Calculated properties

When Mg(H2PO4)2·4H2O (P-1) is calculated with r2SCAN+rVV10 shifted to the HSE06 gap, the index of refraction at 589 nm for light polarized 39° from the c-axis is 1.50, the n (λ = 589 nm, E at 31° to a) is 1.51 and the refractive index at 589 nm for light polarized at 45° to b is 1.54.

When BaGeN4Y2 (Cmcm) is calculated with r2SCAN shifted to the HSE06 gap, the real part of the refractive index for E ∥ a at 589 nm is 2.66, the refractive index at 589 nm for light polarized along b is 2.67 and the index of refraction along c at a wavelength of 589 nm is 2.56.

When Br8KLiNp2 (P-1) is calculated with r2SCAN+rVV10 shifted to the HSE06 gap, the n (λ = 589 nm, E at 35° to a) is 1.79, the refractive index at 589 nm for light polarized at 43° to b is 1.86 and the index of refraction at 589 nm for light polarized 21° from the c-axis is 1.92.

We ran r2SCAN shifted to the HSE06 gap on Ba6Cr2Na2O17Ru2 (P63/mmc) and found that its ordinary index n_o at 589 nm (E ⊥ c) is 2.10 and its index of refraction along c at a wavelength of 589 nm is 2.24.

We ran r2SCAN+U+rVV10 shifted to the HSE06 gap on CaCl5MnRb (C2/c) and found that its n (λ = 589 nm, E at 11° to a) is 1.64, its refractive index at 589 nm for light polarized along b is 1.65 and its index of refraction at 589 nm for light polarized 11° from the c-axis is 1.66.

We ran r2SCAN+rVV10 shifted to the HSE06 gap on LiSrAlSb2 (P3m1) and found that its ordinary index n_o at 589 nm (E ⊥ c) is 3.71 and its index of refraction along c at a wavelength of 589 nm is 4.18.

When Na2Sc2ZrSe6 (C2/m) is calculated with r2SCAN+rVV10 shifted to the HSE06 gap, the refractive index along c* at a wavelength of 589 nm is 2.61, the real part of the refractive index for E ∥ a at 589 nm is 3.15 and the refractive index at 589 nm for light polarized along b is 3.16.

We ran r2SCAN shifted to the HSE06 gap on Li11P5Ti (Cm) and found that its refractive index at 589 nm for light polarized along b is 3.25, its n (λ = 589 nm, E at 47° to a) is 3.35 and its index of refraction at 589 nm for light polarized 18° from the c-axis is 3.87.

We ran r2SCAN+rVV10 shifted to the HSE06 gap on As2Cs5Li (P63/mmc) and found that its ordinary index n_o at 589 nm (E ⊥ c) is 2.37 and its index of refraction along c at a wavelength of 589 nm is 3.00.

When BiCl6CsSn (P312) is calculated with r2SCAN shifted to the HSE06 gap+SOC, the ordinary index n_o at 589 nm (E ⊥ c) is 1.97 and the index of refraction along c at a wavelength of 589 nm is 1.95.

When CaP3 (C2/m) is calculated with r2SCAN shifted to the HSE06 gap, the n (λ = 589 nm, E at 50° to a) is 3.58, the refractive index at 589 nm for light polarized along b is 3.81 and the index of refraction at 589 nm for light polarized 28° from the c-axis is 4.21.

When C26H24N2O6 (P-1) is calculated with r2SCAN+rVV10 shifted to the HSE06 gap, the n (λ = 589 nm, E at 27° to a) is 1.65, the index of refraction at 589 nm for light polarized 15° from the c-axis is 2.01 and the refractive index at 589 nm for light polarized at 55° to b is 2.20.

When TlBaPb2Cl8 (Pmmm) is calculated with r2SCAN+rVV10 shifted to the HSE06 gap, the real part of the refractive index for E ∥ a at 589 nm is 1.88, the refractive index at 589 nm for light polarized along b is 1.89 and the index of refraction along c at a wavelength of 589 nm is 2.32.

When Hf2RuPdSb2 (I-42d) is calculated with r2SCAN shifted to the HSE06 gap, the ordinary index n_o at 589 nm (E ⊥ c) is 5.08 and the index of refraction along c at a wavelength of 589 nm is 5.10.

We ran r2SCAN shifted to the HSE06 gap on N2NbY (P63/mmc) and found that its ordinary index n_o at 589 nm (E ⊥ c) is 4.45 and its index of refraction along c at a wavelength of 589 nm is 4.47.

We ran r2SCAN+rVV10 shifted to the HSE06 gap on W3Se2S4 (P3m1) and found that its ordinary index n_o at 589 nm (E ⊥ c) is 4.58 and its index of refraction along c at a wavelength of 589 nm is 3.02.

When In2Te3 (I41md) is calculated with r2SCAN+rVV10 shifted to the HSE06 gap, the ordinary index n_o at 589 nm (E ⊥ c) is 3.12 and the index of refraction along c at a wavelength of 589 nm is 2.95.

We ran r2SCAN+rVV10 shifted to the HSE06 gap on Ba(OH)Cl·4H2O (P-1) and found that its refractive index at 589 nm for light polarized at 20° to b is 1.56, its index of refraction at 589 nm for light polarized 29° from the c-axis is 1.57 and its n (λ = 589 nm, E at 23° to a) is 1.57.

We ran r2SCAN+rVV10 shifted to the HSE06 gap on MgAl2S4 (R-3m) and found that its ordinary index n_o at 589 nm (E ⊥ c) is 2.22 and its index of refraction along c at a wavelength of 589 nm is 2.29.

When SrPb2I6 (C2/m) is calculated with r2SCAN shifted to the HSE06 gap+SOC, the index of refraction at 589 nm for light polarized 37° from the c-axis is 2.47, the n (λ = 589 nm, E at 46° to a) is 2.55 and the refractive index at 589 nm for light polarized along b is 2.61.

When F9In3V2 (R-3c) is calculated with r2SCAN+U shifted to the HSE06 gap, the ordinary index n_o at 589 nm (E ⊥ c) is 1.81 and the index of refraction along c at a wavelength of 589 nm is 1.80.

We ran r2SCAN+rVV10 shifted to the HSE06 gap on Cs2LaLuS4 (P-3m1) and found that its ordinary index n_o at 589 nm (E ⊥ c) is 2.30 and its index of refraction along c at a wavelength of 589 nm is 2.23.

When chalcopyrite AgGaSe2 is calculated with r2SCAN shifted to the HSE06 gap, the ordinary index n_o at 589 nm (E ⊥ c) is 3.00 and the index of refraction along c at a wavelength of 589 nm is 2.87. In experiments on AgGaSe2 (I-42d), the refractive index is 2.7 (single crystal, at 1060 nm, in the basal plane, 293 K) and the refractive index is 2.6071 (at 2000 nm, along c).

When Ba3Nb2O9Sn (P-3m1) is calculated with r2SCAN shifted to the HSE06 gap, the ordinary index n_o at 589 nm (E ⊥ c) is 2.53 and the index of refraction along c at a wavelength of 589 nm is 2.56.